Relaxed structures from a DFT study of these cases:
- tricarbonyl(cycloheptatriene)molybdenum adsorbed on a full inhibitor layer of acetic acid (bound by AcOH → C2H3O* + O* + ½ H2; 3.9 per nm²) on bare Mo(110)
- the reaction Mo(cht)(CO)3 → Mo(cht)(CO)2* + CO* (Mo(cht)(CO)3 = tricarbonyl(cycloheptatriene)molybdenum) at a full inhibitor layer of acetic acid (bound by AcOH → C2H3O* + O* + ½ H2; 3.9 per nm²) on bare Mo(110)
- the reaction [O]* + Mo(cht)(CO)3 → [O]Mo(cht)(CO)2* + CO (Mo(cht)(CO)3 = tricarbonyl(cycloheptatriene)molybdenum) at a full inhibitor layer of acetic acid (bound by AcOH → C2H3O* + O* + ½ H2; 3.9 per nm²) on bare Mo(110)
- tricarbonyl(cycloheptatriene)molybdenum adsorbed on a full inhibitor layer of acetic acid (bound by AcOH → C2H3O* + O* + ½ H2; 3.9 per nm²), less one molecule per cell, on bare Mo(110)
- the reaction Mo(cht)(CO)3 → Mo(cht)(CO)2* + CO* (Mo(cht)(CO)3 = tricarbonyl(cycloheptatriene)molybdenum) at a full inhibitor layer of acetic acid (bound by AcOH → C2H3O* + O* + ½ H2; 3.9 per nm²), less one molecule per cell, on bare Mo(110)

They can include metastable forms and reference structures, such as a clean host or a free molecule. Learned potentials proposed many of the starting structures, and made any amorphous part.

A slab (C22H26Mo89O15), relaxed in r2SCAN+rVV10 with the first 44 atoms held:
152
Lattice="12.9631 0 0 -6.1003 11.8623 0 0 0 27.5" pbc="T T F"
Mo 6.482 0 6
Mo 9.15 0.539 6
Mo 11.819 1.078 6
Mo 1.525 1.618 6
Mo 4.194 2.157 6
Mo 6.863 2.696 6
Mo 9.532 3.235 6
Mo -0.762 3.774 6
Mo 1.906 4.314 6
Mo 4.575 4.853 6
Mo 7.244 5.392 6
Mo -3.05 5.931 6
Mo -0.381 6.47 6
Mo 2.288 7.01 6
Mo 4.957 7.549 6
Mo 7.625 8.088 6
Mo -2.669 8.627 6
Mo 0 9.166 6
Mo 2.669 9.706 6
Mo 5.338 10.245 6
Mo -4.957 10.784 6
Mo -2.288 11.323 6
Mo 0 0 8.223
Mo 2.669 0.539 8.223
Mo 5.338 1.078 8.223
Mo 8.007 1.618 8.223
Mo 10.676 2.157 8.223
Mo 0.381 2.696 8.223
Mo 3.05 3.235 8.223
Mo 5.719 3.774 8.223
Mo 8.388 4.314 8.223
Mo -1.906 4.853 8.223
Mo 0.763 5.392 8.223
Mo 3.431 5.931 8.223
Mo 6.1 6.47 8.223
Mo 8.769 7.01 8.223
Mo -1.525 7.549 8.223
Mo 1.144 8.088 8.223
Mo 3.813 8.627 8.223
Mo 6.482 9.166 8.223
Mo -3.813 9.706 8.223
Mo -1.144 10.245 8.223
Mo 1.525 10.784 8.223
Mo 4.194 11.323 8.223
Mo 1.888 4.327 10.422
Mo 4.6 4.848 10.425
Mo 9.895 5.932 10.443
Mo 2.321 7.003 10.426
Mo 0.022 9.152 10.385
Mo 0.381 11.832 10.427
Mo 9.144 0.56 10.479
Mo 11.827 1.081 10.471
Mo 1.536 1.631 10.45
Mo 4.187 2.167 10.46
Mo 6.855 2.704 10.452
Mo 9.514 3.251 10.51
Mo -0.767 3.764 10.456
Mo 7.261 5.415 10.46
Mo -0.386 6.48 10.462
Mo 4.985 7.555 10.503
Mo 7.629 8.109 10.465
Mo -2.649 8.65 10.511
Mo 2.691 9.714 10.453
Mo 5.33 10.267 10.46
Mo -4.915 10.801 10.473
Mo -2.292 11.339 10.5
Mo 0.785 5.432 12.549
Mo 0.015 0.146 12.566
Mo 5.376 1.086 12.644
Mo 3.071 3.287 12.577
Mo 5.745 3.813 12.617
Mo 3.387 5.919 12.644
Mo -1.533 7.584 12.639
Mo 1.204 8.09 12.616
Mo 3.881 8.649 12.628
Mo 1.476 10.72 12.628
Mo 7.961 1.562 12.691
Mo 10.682 2.196 12.69
Mo 0.274 2.808 12.71
Mo 8.434 4.239 12.675
Mo -1.827 4.943 12.674
Mo 6.046 6.446 12.674
Mo 8.827 7.085 12.732
Mo 6.581 9.278 12.684
Mo -1.092 10.27 12.743
Mo 2.681 0.655 12.765
Mo -3.914 9.818 12.754
Mo 4.213 11.293 12.756
O 8.698 0.01 13.844
O 1.841 6.565 13.849
O 4.5 7.089 13.82
O 9.108 2.73 13.884
O -0.259 4.37 13.906
O 4.981 9.784 13.861
C 4.618 2.439 14.094
O 9.453 5.488 14.138
O 7.164 7.638 14.089
O -0.363 8.609 14.145
O 11.5 0.592 14.175
C -0.509 1.572 14.248
C -2.464 6.422 14.235
C 0.62 9.593 14.25
O 3.26 2.182 14.328
C 8.118 8.641 14.305
C -2.021 11.283 14.318
O -3.398 11.15 14.362
H 6.07 3.956 14.784
C 5.298 3.235 15.171
H 2.496 4.737 15.547
C -0.04 1.82 15.647
H 5.634 0.097 15.67
H 0.77 2.55 15.655
H 4.589 3.841 15.738
C -2.028 6.547 15.664
C 1.101 9.726 15.662
C -1.523 11.699 15.674
H 5.882 2.597 15.843
H -1.389 7.415 15.811
C 8.285 8.862 15.777
H 1.775 10.576 15.768
H -1.462 5.648 15.935
H 1.661 8.825 15.928
H 3.986 0.677 16.05
H -3.765 9.408 16.001
H 0.315 0.885 16.092
H 1.369 6.7 16.12
H 7.432 9.444 16.146
H -0.87 2.203 16.251
H -2.899 6.608 16.321
H 8.275 7.903 16.301
H 0.266 9.822 16.359
H -1.677 10.863 16.367
C 2.312 4.895 16.606
O 6.497 5.713 16.585
O 4.198 9.275 16.662
C 1.664 6.06 16.944
H 2.973 2.912 17.007
C 5.477 5.966 17.065
C 3.989 8.218 17.074
C 2.501 3.733 17.546
H 1.531 3.363 17.903
Mo 3.782 6.461 17.956
C 1.445 6.574 18.266
H 0.852 7.479 18.331
C 3.369 4.149 18.706
H 4.217 3.522 18.957
C 4.904 7.319 19.308
C 2.014 6.128 19.469
C 2.973 5.075 19.653
O 5.564 7.861 20.088
H 1.807 6.735 20.342
H 3.505 5.098 20.597

A slab (C22H26Mo89O15), relaxed in r2SCAN+rVV10 with the first 44 atoms held:
152
Lattice="12.9631 0 0 -6.1003 11.8623 0 0 0 27.5" pbc="T T F"
Mo 6.482 0 6
Mo 9.15 0.539 6
Mo 11.819 1.078 6
Mo 1.525 1.618 6
Mo 4.194 2.157 6
Mo 6.863 2.696 6
Mo 9.532 3.235 6
Mo -0.762 3.774 6
Mo 1.906 4.314 6
Mo 4.575 4.853 6
Mo 7.244 5.392 6
Mo -3.05 5.931 6
Mo -0.381 6.47 6
Mo 2.288 7.01 6
Mo 4.957 7.549 6
Mo 7.625 8.088 6
Mo -2.669 8.627 6
Mo 0 9.166 6
Mo 2.669 9.706 6
Mo 5.338 10.245 6
Mo -4.957 10.784 6
Mo -2.288 11.323 6
Mo 0 0 8.223
Mo 2.669 0.539 8.223
Mo 5.338 1.078 8.223
Mo 8.007 1.618 8.223
Mo 10.676 2.157 8.223
Mo 0.381 2.696 8.223
Mo 3.05 3.235 8.223
Mo 5.719 3.774 8.223
Mo 8.388 4.314 8.223
Mo -1.906 4.853 8.223
Mo 0.763 5.392 8.223
Mo 3.431 5.931 8.223
Mo 6.1 6.47 8.223
Mo 8.769 7.01 8.223
Mo -1.525 7.549 8.223
Mo 1.144 8.088 8.223
Mo 3.813 8.627 8.223
Mo 6.482 9.166 8.223
Mo -3.813 9.706 8.223
Mo -1.144 10.245 8.223
Mo 1.525 10.784 8.223
Mo 4.194 11.323 8.223
Mo 1.535 1.63 10.45
Mo 1.887 4.327 10.419
Mo 4.6 4.847 10.423
Mo 9.895 5.93 10.442
Mo 2.321 7.003 10.424
Mo 0.023 9.153 10.386
Mo 0.381 11.833 10.43
Mo 9.144 0.56 10.48
Mo 11.828 1.081 10.471
Mo 4.188 2.167 10.46
Mo 6.855 2.705 10.453
Mo 9.515 3.251 10.512
Mo -0.767 3.763 10.457
Mo 7.262 5.414 10.46
Mo -0.387 6.481 10.462
Mo 4.986 7.556 10.501
Mo 7.629 8.11 10.466
Mo -2.649 8.65 10.511
Mo 2.69 9.716 10.453
Mo 5.331 10.267 10.463
Mo -4.916 10.799 10.474
Mo -2.291 11.34 10.501
Mo 0.784 5.43 12.549
Mo 0.014 0.144 12.569
Mo 5.38 1.092 12.649
Mo 3.067 3.289 12.572
Mo 5.742 3.814 12.618
Mo 3.385 5.917 12.636
Mo -1.531 7.583 12.635
Mo 1.206 8.088 12.615
Mo 3.883 8.652 12.624
Mo 1.474 10.722 12.631
Mo 7.962 1.56 12.695
Mo 10.683 2.195 12.691
Mo 0.272 2.809 12.714
Mo 8.434 4.238 12.676
Mo -1.829 4.942 12.672
Mo 6.049 6.447 12.669
Mo 8.824 7.087 12.734
Mo 6.58 9.277 12.696
Mo -3.916 9.821 12.75
Mo -1.095 10.274 12.747
Mo 2.683 0.651 12.761
Mo 4.216 11.293 12.756
O 8.7 0.006 13.849
O 1.843 6.563 13.842
O 4.499 7.086 13.816
O 9.111 2.729 13.884
O -0.261 4.373 13.908
O 4.966 9.778 13.883
C 4.605 2.45 14.095
O 9.46 5.48 14.136
O 7.156 7.64 14.1
O -0.369 8.616 14.138
O 11.505 0.599 14.179
C -2.47 6.426 14.232
C -0.492 1.57 14.253
O 3.25 2.174 14.313
C 8.139 8.62 14.3
C 0.632 9.579 14.25
C -2.027 11.278 14.325
O -3.403 11.147 14.363
H 6.016 4.003 14.795
C 5.246 3.275 15.174
H 5.632 0.098 15.668
C -0.019 1.809 15.654
H 0.841 2.48 15.666
H 4.504 3.868 15.713
C -2.03 6.556 15.66
C 1.126 9.678 15.661
C -1.526 11.7 15.677
H 3.681 6.915 15.8
H -1.478 7.479 15.826
C 8.359 8.829 15.768
H 1.868 10.471 15.756
H 5.817 2.656 15.874
H -1.368 5.714 15.893
H 1.59 8.723 15.931
H 2.254 5.044 15.984
H -3.636 9.282 15.966
H 3.988 0.677 16.061
H 0.27 0.859 16.115
H -0.828 2.253 16.243
H 7.585 9.501 16.155
H -2.893 6.505 16.327
H 8.269 7.877 16.296
H 0.308 9.857 16.362
H -1.675 10.865 16.373
C 3.142 6.792 16.734
C 2.303 5.702 16.846
O 6.858 5.611 16.905
C 5.844 5.595 17.463
H 4.148 8.534 17.459
H 0.692 4.623 17.719
H 0.481 6.367 17.789
C 3.498 7.723 17.767
C 1.222 5.561 17.887
O 3.904 2.467 18.237
C 4.035 3.61 18.333
Mo 4.156 5.579 18.475
C 3.227 7.636 19.14
C 1.826 5.543 19.269
C 2.529 6.589 19.832
H 3.695 8.387 19.766
H 1.501 4.761 19.945
C 5.336 5.386 20.042
O 6.064 5.277 20.931
H 2.682 6.569 20.905

A slab (C22H26Mo89O15), relaxed in r2SCAN+rVV10 with the first 44 atoms held:
152
Lattice="12.9631 0 0 -6.1003 11.8623 0 0 0 27.5" pbc="T T F"
Mo 6.482 0 6
Mo 9.15 0.539 6
Mo 11.819 1.078 6
Mo 1.525 1.618 6
Mo 4.194 2.157 6
Mo 6.863 2.696 6
Mo 9.532 3.235 6
Mo -0.762 3.774 6
Mo 1.906 4.314 6
Mo 4.575 4.853 6
Mo 7.244 5.392 6
Mo -3.05 5.931 6
Mo -0.381 6.47 6
Mo 2.288 7.01 6
Mo 4.957 7.549 6
Mo 7.625 8.088 6
Mo -2.669 8.627 6
Mo 0 9.166 6
Mo 2.669 9.706 6
Mo 5.338 10.245 6
Mo -4.957 10.784 6
Mo -2.288 11.323 6
Mo 0 0 8.223
Mo 2.669 0.539 8.223
Mo 5.338 1.078 8.223
Mo 8.007 1.618 8.223
Mo 10.676 2.157 8.223
Mo 0.381 2.696 8.223
Mo 3.05 3.235 8.223
Mo 5.719 3.774 8.223
Mo 8.388 4.314 8.223
Mo -1.906 4.853 8.223
Mo 0.763 5.392 8.223
Mo 3.431 5.931 8.223
Mo 6.1 6.47 8.223
Mo 8.769 7.01 8.223
Mo -1.525 7.549 8.223
Mo 1.144 8.088 8.223
Mo 3.813 8.627 8.223
Mo 6.482 9.166 8.223
Mo -3.813 9.706 8.223
Mo -1.144 10.245 8.223
Mo 1.525 10.784 8.223
Mo 4.194 11.323 8.223
Mo 1.54 1.636 10.445
Mo 6.872 2.703 10.427
Mo 1.903 4.324 10.44
Mo 4.596 4.865 10.424
Mo 9.902 5.934 10.441
Mo 2.322 7.011 10.422
Mo 0.014 9.163 10.395
Mo 5.319 10.258 10.444
Mo 0.401 11.836 10.404
Mo 9.153 0.557 10.468
Mo 11.831 1.076 10.469
Mo 4.195 2.18 10.452
Mo 9.525 3.248 10.491
Mo -0.762 3.77 10.459
Mo 7.249 5.403 10.478
Mo -0.388 6.487 10.457
Mo 4.983 7.544 10.516
Mo 7.632 8.109 10.464
Mo -2.652 8.654 10.531
Mo 2.692 9.706 10.458
Mo -4.935 10.788 10.463
Mo -2.296 11.33 10.504
Mo 0.773 5.443 12.528
Mo 0.017 0.159 12.557
Mo 5.382 1.087 12.587
Mo 3.114 3.291 12.603
Mo 1.185 8.111 12.605
Mo 3.891 8.613 12.643
Mo 1.48 10.74 12.611
Mo 2.662 0.648 12.698
Mo 7.973 1.555 12.675
Mo 10.688 2.201 12.678
Mo 0.276 2.814 12.709
Mo 5.752 3.786 12.719
Mo 8.469 4.223 12.656
Mo -1.824 4.964 12.676
Mo 3.4 5.886 12.678
Mo 6.031 6.482 12.73
Mo 8.798 7.053 12.694
Mo -1.535 7.583 12.664
Mo 6.534 9.259 12.656
Mo 4.214 11.284 12.733
Mo -3.878 9.814 12.804
Mo -1.134 10.286 12.763
O 8.704 0.021 13.83
O 1.825 6.589 13.792
O 9.135 2.714 13.869
O -0.256 4.381 13.901
O 4.952 9.776 13.869
O 4.428 7.04 13.997
O 11.49 0.603 14.143
O 9.447 5.507 14.107
O 7.306 7.67 14.095
C -0.517 1.585 14.242
C -2.512 6.474 14.246
O -0.271 8.609 14.161
C 0.644 9.66 14.246
C 4.512 1.937 14.263
O 3.146 2.078 14.311
C 7.893 8.943 14.331
O -3.512 11.267 14.377
C 6.576 4.29 14.454
C -2.365 10.579 14.474
H 1.713 4.876 15.302
O 6.977 4.406 15.543
H 6.116 1.31 15.554
C 5.145 1.806 15.625
C 1.14 9.908 15.637
H 2.042 10.515 15.611
C -0.105 1.844 15.657
H 0.772 2.49 15.701
C -2.191 6.624 15.7
C 7.585 9.44 15.703
H -5.102 10.487 15.791
H -1.392 7.34 15.858
H 6.515 9.335 15.892
C -2.124 10.15 15.89
H -1.387 9.363 15.971
H 5.315 2.765 16.115
H 3.524 3.658 16.094
H -1.88 5.652 16.097
H 1.372 8.955 16.121
H 0.117 0.898 16.16
H -0.927 2.332 16.191
C 2.136 5.258 16.223
H 0.713 6.774 16.163
H -3.087 6.937 16.247
H 0.401 10.435 16.244
H 4.476 1.217 16.259
Mo 4.184 6.796 16.282
H -3.055 9.825 16.35
C 4.214 8.745 16.511
H 8.102 8.857 16.469
H -1.77 11.015 16.46
C 6.066 6.858 16.646
C 3.305 4.556 16.652
C 1.53 6.363 16.744
O 4.216 9.855 16.846
O 7.158 6.822 17.044
C 4.203 4.909 17.666
H 5.068 4.262 17.786
C 1.795 6.937 18.103
H 1.294 7.903 18.189
C 3.277 7.142 18.327
C 4.218 6.099 18.44
H 1.367 6.295 18.887
H 3.535 8.037 18.885
H 5.105 6.26 19.043

A slab (C12H18Mo88O12), relaxed in r2SCAN+rVV10 with the first 44 atoms held:
130
Lattice="12.9631 0 0 -6.1003 11.8623 0 0 0 25" pbc="T T F"
Mo 6.482 0 6
Mo 9.15 0.539 6
Mo 11.819 1.078 6
Mo 1.525 1.618 6
Mo 4.194 2.157 6
Mo 6.863 2.696 6
Mo 9.532 3.235 6
Mo -0.762 3.774 6
Mo 1.906 4.314 6
Mo 4.575 4.853 6
Mo 7.244 5.392 6
Mo -3.05 5.931 6
Mo -0.381 6.47 6
Mo 2.288 7.01 6
Mo 4.957 7.549 6
Mo 7.625 8.088 6
Mo -2.669 8.627 6
Mo 0 9.166 6
Mo 2.669 9.706 6
Mo 5.338 10.245 6
Mo -4.957 10.784 6
Mo -2.288 11.323 6
Mo 0 0 8.223
Mo 2.669 0.539 8.223
Mo 5.338 1.078 8.223
Mo 8.007 1.618 8.223
Mo 10.676 2.157 8.223
Mo 0.381 2.696 8.223
Mo 3.05 3.235 8.223
Mo 5.719 3.774 8.223
Mo 8.388 4.314 8.223
Mo -1.906 4.853 8.223
Mo 0.763 5.392 8.223
Mo 3.431 5.931 8.223
Mo 6.1 6.47 8.223
Mo 8.769 7.01 8.223
Mo -1.525 7.549 8.223
Mo 1.144 8.088 8.223
Mo 3.813 8.627 8.223
Mo 6.482 9.166 8.223
Mo -3.813 9.706 8.223
Mo -1.144 10.245 8.223
Mo 1.525 10.784 8.223
Mo 4.194 11.323 8.223
Mo 1.888 4.326 10.421
Mo 4.602 4.848 10.427
Mo 9.895 5.93 10.44
Mo 2.32 7.002 10.425
Mo 0.023 9.154 10.386
Mo 0.38 11.835 10.434
Mo 9.144 0.561 10.479
Mo 11.828 1.079 10.47
Mo 1.535 1.629 10.45
Mo 4.186 2.166 10.463
Mo 6.856 2.707 10.454
Mo 9.515 3.25 10.51
Mo -0.766 3.763 10.454
Mo 7.263 5.415 10.458
Mo -0.387 6.48 10.462
Mo 4.985 7.556 10.501
Mo 7.629 8.11 10.466
Mo -2.648 8.65 10.51
Mo 2.689 9.715 10.453
Mo 5.331 10.266 10.462
Mo -4.916 10.798 10.471
Mo -2.29 11.341 10.5
Mo 0.015 0.141 12.567
Mo 3.073 3.288 12.576
Mo 5.739 3.814 12.608
Mo 0.783 5.43 12.551
Mo 3.384 5.918 12.645
Mo -1.534 7.585 12.633
Mo 1.205 8.086 12.614
Mo 3.882 8.65 12.628
Mo 1.475 10.723 12.628
Mo 5.384 1.106 12.659
Mo 7.957 1.564 12.698
Mo 10.677 2.198 12.686
Mo 0.273 2.804 12.71
Mo 8.425 4.244 12.676
Mo -1.831 4.938 12.669
Mo 6.045 6.446 12.671
Mo 8.824 7.087 12.732
Mo 6.58 9.275 12.693
Mo -3.916 9.818 12.746
Mo -1.096 10.279 12.747
Mo 2.688 0.643 12.757
Mo 4.214 11.293 12.755
O 8.699 0.011 13.847
O 1.84 6.561 13.844
O 4.501 7.089 13.814
O 9.111 2.734 13.884
O -0.267 4.367 13.899
O 4.971 9.782 13.876
C 4.587 2.466 14.119
O 9.449 5.489 14.139
O 7.157 7.637 14.104
O -0.369 8.621 14.135
O 11.51 0.59 14.173
C -0.498 1.572 14.249
C -2.459 6.415 14.226
C 0.639 9.576 14.248
O 3.234 2.147 14.304
C 8.14 8.619 14.296
C -2.039 11.265 14.325
O -3.413 11.139 14.366
H 5.973 3.945 14.955
C 5.173 3.241 15.273
C -2.004 6.529 15.65
H 5.625 0.076 15.667
C -0.035 1.818 15.651
H 0.799 2.52 15.669
C 1.149 9.665 15.655
C -1.531 11.674 15.679
H 4.402 3.827 15.78
H -1.323 7.367 15.785
C 8.366 8.839 15.763
H 1.865 10.481 15.752
H -1.474 5.609 15.919
H 1.652 8.724 15.904
H 5.665 2.568 15.985
H -3.61 9.252 15.956
H 3.978 0.644 16.069
H 0.284 0.874 16.105
H 7.621 9.545 16.143
H -0.859 2.23 16.242
H -2.862 6.634 16.317
H 8.243 7.897 16.303
H 0.333 9.806 16.367
H -1.673 10.829 16.365

A slab (C22H26Mo89O15), relaxed in r2SCAN+rVV10 with the first 44 atoms held:
152
Lattice="12.9631 0 0 -6.1003 11.8623 0 0 0 27.5" pbc="T T F"
Mo 6.482 0 6
Mo 9.15 0.539 6
Mo 11.819 1.078 6
Mo 1.525 1.618 6
Mo 4.194 2.157 6
Mo 6.863 2.696 6
Mo 9.532 3.235 6
Mo -0.762 3.774 6
Mo 1.906 4.314 6
Mo 4.575 4.853 6
Mo 7.244 5.392 6
Mo -3.05 5.931 6
Mo -0.381 6.47 6
Mo 2.288 7.01 6
Mo 4.957 7.549 6
Mo 7.625 8.088 6
Mo -2.669 8.627 6
Mo 0 9.166 6
Mo 2.669 9.706 6
Mo 5.338 10.245 6
Mo -4.957 10.784 6
Mo -2.288 11.323 6
Mo 0 0 8.223
Mo 2.669 0.539 8.223
Mo 5.338 1.078 8.223
Mo 8.007 1.618 8.223
Mo 10.676 2.157 8.223
Mo 0.381 2.696 8.223
Mo 3.05 3.235 8.223
Mo 5.719 3.774 8.223
Mo 8.388 4.314 8.223
Mo -1.906 4.853 8.223
Mo 0.763 5.392 8.223
Mo 3.431 5.931 8.223
Mo 6.1 6.47 8.223
Mo 8.769 7.01 8.223
Mo -1.525 7.549 8.223
Mo 1.144 8.088 8.223
Mo 3.813 8.627 8.223
Mo 6.482 9.166 8.223
Mo -3.813 9.706 8.223
Mo -1.144 10.245 8.223
Mo 1.525 10.784 8.223
Mo 4.194 11.323 8.223
Mo 6.869 2.717 10.445
Mo 4.605 4.855 10.436
Mo 9.904 5.932 10.44
Mo 2.313 7.017 10.4
Mo 0.011 9.164 10.396
Mo 5.311 10.263 10.445
Mo 0.389 11.845 10.427
Mo 9.141 0.567 10.479
Mo 11.818 1.073 10.457
Mo 1.537 1.623 10.457
Mo 4.192 2.142 10.46
Mo 9.512 3.26 10.504
Mo -0.76 3.76 10.454
Mo 1.905 4.314 10.461
Mo 7.262 5.43 10.451
Mo -0.381 6.475 10.461
Mo 4.973 7.56 10.5
Mo 7.634 8.116 10.464
Mo -2.648 8.643 10.524
Mo 2.679 9.721 10.456
Mo -4.94 10.781 10.46
Mo -2.292 11.32 10.499
Mo 0.778 5.434 12.541
Mo -0.02 0.139 12.56
Mo 5.338 1.099 12.611
Mo 5.753 3.881 12.578
Mo 1.213 8.093 12.605
Mo 3.883 8.634 12.648
Mo 1.468 10.756 12.617
Mo 2.642 0.552 12.702
Mo 7.972 1.587 12.673
Mo 10.679 2.185 12.674
Mo 0.264 2.779 12.702
Mo 3.153 3.215 12.697
Mo 8.424 4.267 12.69
Mo -1.803 4.911 12.674
Mo 3.399 5.939 12.66
Mo 6.075 6.502 12.719
Mo 8.788 7.032 12.691
Mo -1.541 7.567 12.655
Mo 6.518 9.275 12.656
Mo -3.866 9.772 12.789
Mo -1.136 10.259 12.755
Mo 4.194 11.31 12.752
O 8.671 0.043 13.848
O 1.812 6.575 13.835
O 9.126 2.757 13.869
O -0.242 4.357 13.903
O 4.94 9.794 13.882
C 4.062 4.463 14.037
O 4.472 7.119 13.979
O 9.438 5.525 14.123
O 7.313 7.66 14.082
O -0.246 8.597 14.136
O 11.481 0.563 14.19
C -0.55 1.564 14.245
C 4.189 1.655 14.245
C -2.433 6.398 14.236
C 0.648 9.657 14.245
C 7.895 8.93 14.319
O 2.879 1.916 14.37
O -3.49 11.164 14.401
C -2.36 10.46 14.485
O 4.484 4.609 15.198
H 5.973 1.28 15.422
C 4.945 1.626 15.546
C -0.112 1.856 15.643
H 0.712 2.566 15.649
H 1.295 4.986 15.677
C -1.977 6.434 15.663
C 7.618 9.385 15.714
C 1.108 9.928 15.653
H 2.194 9.855 15.722
H -1.037 6.973 15.765
H -5.078 10.431 15.832
H -1.661 9.01 15.925
H 6.557 9.261 15.926
C -2.09 10.005 15.89
H 0.856 10.95 15.947
H 4.953 2.627 15.984
H -1.825 5.407 16.011
H 0.207 0.931 16.134
Mo 4.548 6.596 16.101
H 4.414 0.957 16.229
H -0.95 2.276 16.208
H 1.524 7.289 16.239
H -2.746 6.887 16.296
H -1.365 10.683 16.348
H 8.168 8.78 16.44
H 0.655 9.234 16.362
C 6.419 6.565 16.477
H -3.001 10.043 16.484
C 1.813 5.245 16.599
C 4.446 8.46 16.627
O 7.524 6.449 16.834
C 1.913 6.552 16.933
O 4.35 9.558 16.997
H 1.865 3.199 17.354
C 2.353 4.166 17.393
C 3.538 4.271 18.033
C 4.402 5.44 18.091
C 3.936 6.771 18.287
C 2.445 7.006 18.268
H 2.23 8.066 18.417
H 3.941 3.374 18.496
H 5.398 5.23 18.469
H 4.544 7.441 18.887
H 1.963 6.44 19.078

A slab (C22H26Mo89O15, net moment 0.6 μB), relaxed in r2SCAN+rVV10 with the first 44 atoms held:
152
Lattice="12.9631 0 0 -6.1003 11.8623 0 0 0 27.5" pbc="T T F"
Mo 6.482 0 6
Mo 9.15 0.539 6
Mo 11.819 1.078 6
Mo 1.525 1.618 6
Mo 4.194 2.157 6
Mo 6.863 2.696 6
Mo 9.532 3.235 6
Mo -0.762 3.774 6
Mo 1.906 4.314 6
Mo 4.575 4.853 6
Mo 7.244 5.392 6
Mo -3.05 5.931 6
Mo -0.381 6.47 6
Mo 2.288 7.01 6
Mo 4.957 7.549 6
Mo 7.625 8.088 6
Mo -2.669 8.627 6
Mo 0 9.166 6
Mo 2.669 9.706 6
Mo 5.338 10.245 6
Mo -4.957 10.784 6
Mo -2.288 11.323 6
Mo 0 0 8.223
Mo 2.669 0.539 8.223
Mo 5.338 1.078 8.223
Mo 8.007 1.618 8.223
Mo 10.676 2.157 8.223
Mo 0.381 2.696 8.223
Mo 3.05 3.235 8.223
Mo 5.719 3.774 8.223
Mo 8.388 4.314 8.223
Mo -1.906 4.853 8.223
Mo 0.763 5.392 8.223
Mo 3.431 5.931 8.223
Mo 6.1 6.47 8.223
Mo 8.769 7.01 8.223
Mo -1.525 7.549 8.223
Mo 1.144 8.088 8.223
Mo 3.813 8.627 8.223
Mo 6.482 9.166 8.223
Mo -3.813 9.706 8.223
Mo -1.144 10.245 8.223
Mo 1.525 10.784 8.223
Mo 4.194 11.323 8.223
Mo 6.866 2.716 10.443
Mo 4.604 4.855 10.437
Mo 7.263 5.427 10.45
Mo 9.905 5.932 10.441
Mo 2.314 7.019 10.398
Mo 0.01 9.165 10.394
Mo 5.311 10.263 10.445
Mo 0.389 11.844 10.423
Mo 9.142 0.567 10.479
Mo 11.819 1.074 10.458
Mo 1.537 1.624 10.456
Mo 4.191 2.144 10.462
Mo 9.513 3.26 10.505
Mo -0.758 3.761 10.454
Mo 1.907 4.316 10.463
Mo -0.381 6.475 10.463
Mo 4.973 7.559 10.499
Mo 7.635 8.115 10.463
Mo -2.648 8.643 10.523
Mo 2.679 9.721 10.457
Mo -4.941 10.781 10.461
Mo -2.294 11.32 10.5
Mo 0.782 5.437 12.54
Mo -0.015 0.142 12.56
Mo 5.338 1.1 12.608
Mo 5.751 3.882 12.583
Mo 1.215 8.093 12.607
Mo 3.882 8.64 12.648
Mo 1.468 10.754 12.614
Mo 2.638 0.555 12.704
Mo 7.966 1.585 12.673
Mo 10.675 2.189 12.675
Mo 0.268 2.784 12.696
Mo 3.154 3.215 12.702
Mo 8.418 4.266 12.689
Mo -1.805 4.913 12.676
Mo 3.405 5.939 12.665
Mo 6.083 6.501 12.705
Mo 8.794 7.027 12.692
Mo -1.536 7.568 12.653
Mo 6.514 9.277 12.657
Mo 4.194 11.314 12.749
Mo -3.869 9.766 12.788
Mo -1.138 10.26 12.755
O 8.669 0.042 13.847
O 1.816 6.578 13.84
O 9.121 2.757 13.87
O -0.24 4.362 13.902
O 4.938 9.796 13.884
C 4.058 4.473 14.043
O 4.488 7.115 13.984
O 9.446 5.519 14.121
O 7.311 7.635 14.092
O -0.249 8.594 14.138
O 11.485 0.564 14.189
C -0.553 1.572 14.241
C -2.426 6.399 14.236
C 0.641 9.658 14.242
C 4.218 1.651 14.261
C 7.885 8.916 14.315
O 2.907 1.91 14.377
O -3.498 11.163 14.399
C -2.365 10.463 14.483
O 4.468 4.618 15.212
H 5.988 1.283 15.457
C 4.961 1.636 15.569
C -0.121 1.873 15.641
H 0.716 2.567 15.645
H 1.341 4.977 15.64
C 1.098 9.937 15.649
C -1.972 6.434 15.663
C 7.619 9.366 15.714
H 2.184 9.868 15.721
H -1.029 6.969 15.765
H -5.084 10.414 15.832
H -1.663 9.018 15.926
H 6.559 9.238 15.938
C -2.094 10.012 15.89
H 0.842 10.959 15.938
H 4.971 2.644 15.992
H -1.827 5.408 16.014
H 0.175 0.948 16.145
Mo 4.497 6.613 16.111
H -0.956 2.318 16.193
H 1.482 7.28 16.226
H 4.42 0.982 16.259
H -2.738 6.897 16.294
H -1.372 10.694 16.346
H 8.182 8.766 16.435
H 0.645 9.245 16.361
C 6.385 6.556 16.499
H -3.006 10.049 16.483
C 1.824 5.243 16.578
C 4.392 8.481 16.633
O 7.479 6.418 16.859
C 1.877 6.55 16.922
O 4.299 9.579 16.998
H 1.89 3.198 17.338
C 2.367 4.17 17.383
C 3.537 4.293 18.045
C 4.378 5.481 18.11
C 3.879 6.803 18.294
C 2.384 7.011 18.265
H 2.149 8.066 18.415
H 3.946 3.406 18.522
H 5.371 5.295 18.508
H 4.473 7.49 18.89
H 1.906 6.434 19.07
